First-principles data

When a N-for-O substitution (NO) in cubic BeO (space group Pm3̄n) (1 in every 24 substituted) is calculated with GGA-PBEsol, the net spin magnetic moment per cell is 1 μ_B and the maximum local spin moment is 0.458 μ_B.
When an Ag-for-Si substitution (AgSi) in chalcopyrite MgSiAs₂ (space group I4̄2d) (1 in every 16 substituted) is calculated with r2SCAN+D3(BJ), the net spin magnetic moment per cell is 3 μ_B and the maximum local spin moment is 0.265 μ_B.
We ran vdW-DF-C09 on a neutral Ti-on-Ba antisite (TiBa) (site 1 of 2) in trigonal Ba₃Ti₂MnO₉ (space group P3̄m1) (45-atom simulation cell) (remark: doubtful: the moment doesn't fit the electron count, so bands are partly filled on this k-mesh) and found that its net spin magnetic moment per cell is 9.923 μ_B and its maximum local spin moment is 2.443 μ_B.
We ran rMS-RPBEl on Ga substituting for N in CuBC4N4 (space group P-43m) (1 in 16) and found that its net spin magnetic moment per cell is 2 μ_B and its maximum local spin moment is 0.788 μ_B.